formula & symmetry & method & result & experiment \\
\hline
lithium magnesium scandium oxide (LiMg$_{6}$ScO$_{8}$) & P4/mmm & DFT (r2SCAN) & electron density-of-states effective mass 2.1 m_0; effective density of states in the conduction band at 300 K 7.7e+19 per cm³; gap to the next-higher conduction band 0.13 eV; effective mass of a hole (m*$_{h}$) 2.2 m_0; hole DOS effective mass 2.2 m_0; effective DOS N$_{v}$ (T = 300 K) 8.1e+19 per cm³ & - \\
MnPt6In & Fm-3m & DFT (r2SCAN) & d ln M/d ln V 0.36; bulk modulus under hydrostatic loading 220 GPa & - \\
intermetallic TiZn$_{4}$ & Imma & DFT (r2SCAN) & bulk modulus 107 GPa & - \\
calcium antimonide (CaSb) & P$\bar{6}$2m & r2SCAN+rVV10 & optical dielectric constant (real part, 633 nm) 2.8; absorptive part ε$_{2}$ of the complex permittivity for 633 nm light 3.3 & - \\
GeB$_{2}$S$_{4}$ & Cccm & DFT (r2SCAN) & volume 17 Å³ per atom & - \\
BaTi6O12 & C2/m & r2SCAN+U shifted to the HSE06 gap & real part of the refractive index for E ∥ b at 589 nm 0.86; n(589 nm) at 21° from the a axis 2.24; refractive index at 589 nm at 22° to the c axis 2.25 & - \\
intermetallic Ti$_{3}$MoSn$_{2}$ & Cmmm & DFT (r2SCAN) & formation energy per atom -0.3 eV per atom & - \\
Ag2PbS4Si & I222 & r2SCAN with spin–orbit coupling & E$_{g}$ (r2SCAN+SOC) 0.11 eV & Ag2PbS4Si (orthorhombic): band gap = 1.87 eV \\
Pb3(AsO4)2 & P21/c & DFT (r2SCAN) & As 4p orbital occupancy per atom 1.2; As 4p-band center vs. VBM (occupied states) -4.60 eV; O 2p orbital occupancy per atom 4.9; O 2p-band center vs. VBM (occupied states) -2.43 eV & - \\
intermetallic ZrPt$_{5}$Zn$_{4}$ & P4/mmm & DFT (r2SCAN) & optical dielectric constant (real part, 633 nm) -9.9; absorptive part ε$_{2}$ of the complex permittivity for 633 nm light 19 & - \\
intermetallic La$_{3}$Zn & Immm & DFT (r2SCAN) & average volume of lanthanum atoms by Bader partitioning 32.3 Å^3; average volume of zinc atoms by Bader partitioning 31.7 Å^3 & - \\
BaAg$_{2}$GeSe$_{3}$S & Cm & r2SCAN+rVV10 shifted to the HSE06 gap & n(589 nm) at 5° from the a axis 2.65; 589 nm index of refraction with vibration direction nearly normal to (001) 2.93; real part of the refractive index for E ∥ b at 589 nm 2.97 & - \\